Calculated properties

| compound | system | functional | remark | segregation energy at the preferred site with respect to the substitutional position in bulk Cu (negative = exothermic) [eV] |
|---|---|---|---|---|
| F at the Σ11 (332)[1-10] symmetric tilt grain boundary in fcc Cu | one solute atom per 1.20 nm² | PBEsol | the same calculation in r2SCAN missed its lab check | -0.77 |